Computed values

SevenNet-0 (machine-learned potential) run on Ru2PtPd (P4/mmm, #123), in the unit cell of Fe2PtPd finished: softest optical mode frequency at q = 0 (negative if unstable) = -160.2 cm^-1
HSE06 run on LaZnAs (P63/mmc) finished: bulk modulus B0 = 74 GPa
PBEsol run on La7GaO12 (P1, #1) finished: average ε∞ = 4.780, zero-frequency electronic refractive index (directional average) = 2.186
LDA run on Au3TaS4 (P-43m, #215) finished: V/N = 24.6 Å³ per atom
HSE06 run on La3Lu3Bi2O6 (Cm, #8) finished: hole effective mass (harmonic mean over directions) = 0.292 m₀, mixing enthalpy with respect to C2/m La3BiO3 and C2/m Lu3BiO3 = 36.05 meV atom⁻¹
PBEsol run on GaAl6Sb3As4 (C2/m, #12) finished: softest optical mode frequency at q = 0 (negative if unstable) = 46.56 cm^-1
rev-vdW-DF2 run on CsTlGeCl5Br (Imm2, #44) finished: shear modulus (VRH average) = 8.60 GPa, E_Hill = 21.96 GPa, ν (Hill average) = 0.277, isotropic aggregate VP = 2.557 km/s, transverse acoustic velocity vT in polycrystalline form = 1.420 km/s
r2SCAN run on Ga4In (C2/m, #12) finished: E_form = 0.05 eV/atom
r2SCAN+rVV10 run on Pt2Mo-type MoNi2 finished: density of states within about 0.2 eV of the Fermi energy = 0.676 states/eV per atom, average Fermi velocity = 4.011 10⁵ m/s, Drude plasma energy ħω_p averaged over directions = 5.453 eV, orientationally averaged ρλ figure of merit = 8.232 10⁻¹⁶ Ω m²
PBEsol run on ZrTiPbO2 (Cmcm, #63) finished: net magnetic moment μ = 0.12 Bohr magnetons per atom
rMS-RPBEl run on GaAlN2 (P4/mmm, #123), (100)-plane biaxial strain: -1% finished: V/N = 8.9 Å³ per atom
PBEsol run on Y4Ga2O (I4/mmm, #139) finished: volumetric mass density = 5.431 g/cm³, average distance from each atom to its closest neighbor = 2.575 Å, a-axis lattice constant = 4.496 Å, unit-cell parameter c = 15.46 Å, mean Ga-site bond distance (CN = 9) = 3.129 Å
r2SCAN-L run on CuPN2 (I-42d, #122), (110)-plane biaxial strain: -2.4% finished: V/N = 9.4 Å³ per atom
MACE-MPA-0 (machine-learned potential) run on cadmium metagermanate (CdGeO3) (R-3c, #167) finished: E_form = -1.48 eV/atom
r2SCAN run on BaPdNiGa (R3m, #160) finished: density of states within about 0.2 eV of the Fermi energy = 0.502 states/eV per atom, average Fermi velocity = 4.466 10⁵ m/s, Drude plasma energy ħω_p averaged over directions = 4.214 eV, basal-plane Drude plasma energy ħω_p = 4.980 eV, orientationally averaged ρλ figure of merit = 14.95 10⁻¹⁶ Ω m², resistivity–mean free path product in the basal plane = 10.97 10⁻¹⁶ Ω m²
r2SCAN run on MoPt5 (P-62m) (remark: doubtful) finished: bulk resistivity × MFP, c direction = 16.37 10⁻¹⁶ Ω m²
r2SCAN run on AgGa3As2Se2 (P-4m2, #115) finished: single-crystal elastic constant C13 = 49.89 GPa, single-crystal elastic constant C33 = 96.99 GPa, single-crystal elastic constant C44 = 28.90 GPa, ν (Hill average) = 0.310, isotropic aggregate VP = 4.328 km/s, transverse acoustic velocity vT in polycrystalline form = 2.271 km/s
SCAN run on MoZn2Ga (P4/mmm, #123) (remark: doubtful: it includes the strain energy of another functional's geometry) finished: E_form = -0.06 eV/atom
PBEsol+DMFT run on YNiSi2 (R-3m) finished: largest long-lived d-shell local moment in the paramagnetic state = 0.034 μ_B, largest instantaneous d-electron local moment = 0.957 μ_B, quasiparticle mass enhancement = 1.042
PBEsol run on Cd2Hg5Te7 (R3m) (remark: without LO-TO splitting) finished: highest phonon wavenumber at q = 0 (without LO–TO splitting) = 150 cm^-1
r2SCAN run on IrPt (Pmma, #51) finished: density of states within about 0.2 eV of the Fermi energy = 1.521 states/eV per atom
HSE06 run on TlInS (Cmcm, #63), (001)-plane biaxial strain: -0.8% finished: density of states within about 0.2 eV of the Fermi energy = 0.113 states/eV per atom, E(ε) − E(0) = 0.857 meV atom⁻¹, mean in-plane normal stress in the tension-positive convention = -0.571 GPa
revTPSS run on Y2HfN3 (I4/mmm, #139) finished: theoretical band gap Eg = 0.00 eV
LAK run on 2H-YCuO2, (10-10)-plane biaxial strain: -1.6% finished: theoretical smallest valence-to-conduction band gap at the same k-point = 3.053 eV
DD-RSH-CAM run on GaAsS4 (I-4, #82), in the unit cell of InAsS4 finished: theoretical band gap Eg = 3.80 eV
HSE12 run on HfNbCu (P4/nmm, #129), in the unit cell of HfMoCu finished: theoretical band gap Eg = 0.00 eV
HSE06+BSE run on double perovskite strontium aluminum tantalate (Fm-3m, #225), +3% biaxial (110) strain at constant perpendicular cell length finished: lowest direct exciton binding energy = 0.680 eV, refractive index at 589 nm including excitonic effects = 2.123
HSE06 run on RbCaSbCl6 (P312) finished: theoretical smallest valence-to-conduction band gap at the same k-point = 4.451 eV
HSEsol+SOC run on MgSnAsSb (R3m, #160) finished: theoretical smallest valence-to-conduction band gap at the same k-point = 0.400 eV
r2SCAN run on YCrF6 (R-3, #148), in the unit cell of BiCrF6 finished: net magnetic moment μ = 0.38 Bohr magnetons per atom
HSE06 run on BaMoBiO6 (P312, #149) (remark: without LO-TO splitting) finished: highest phonon wavenumber at q = 0 (without LO–TO splitting) = 724 cm^-1
PBEsol+SOC run on C40 niobium digermanide (remark: doubtful: the average over energy may be far from the value at the Fermi level itself, and can even change the other way) finished: density of states within about 0.2 eV of the Fermi energy = 0.414 states/eV per atom